Computed values

- tetragonal BiOBr (P4/nmm): revPBE (remark: it relaxed far from the starting structure; the highest polar mode's) TO phonon at Γ 467 cm⁻¹
- ilmenite FeTiO3 (R-3): r2SCAN spin moment of Fe 3.51 μB [lab value: ordered moment 4 μB (for Fe, approximate, neutron diffraction)]